Calculated properties

Na2PbO2 [Cmcm]
functional: HSEsol
formation energy: -1.23 eV/atom